hexagonal Zr6ZnBi2 (P-62m) was studied in r2SCAN+rVV10, where its bulk modulus equals 111 GPa.